DFT results

| Formula | Space group | Case | Functional | Result | measured |
|---|---|---|---|---|---|
| orthorhombic MgSnO₃ | Pnma, #62 | - | SevenNet-l3i5 (machine-learned potential) | ΔH_f -2.01 eV atom⁻¹ | - |
| tetragonal Zr₂Si | I4/mcm, #140 | +1.6% biaxial strain in the (001) plane, other dimensions held | LDA | density of electronic states g(E) within roughly 0.2 eV on either side of the Fermi level 0.512 states/eV per atom | - |
| double perovskite Sr2AlTaO6 | Fm-3m | +3% biaxial strain in the (110) plane, other dimensions held | PBEsol | static ε_r 40.0 | unstrained Sr2AlTaO6 (Fm-3m): static permittivity = 12 |
| rhombohedral Mg₂Sc₂Ag₃ | R-3m, #166 | on the lattice of Mg2Sc2Pt3 | HSE06 | density of electronic states g(E) within roughly 0.2 eV on either side of the Fermi level 0.393 states/eV per atom | - |